Computed values

At the DFT-HSE06 level, an O vacancy near the interface of monoclinic HfO$_2$(001) on amorphous SiO$_2$ (1.5 Å from interface 1 in m-HfO$_2$) (remark: one site in one model; shallow levels aren't counted; the defect moves or rebonds away from this site; its rebonding leaves an atom further out short of a bond) shows a stable charge with the Fermi level at the CBM of monoclinic HfO2 of -2 e.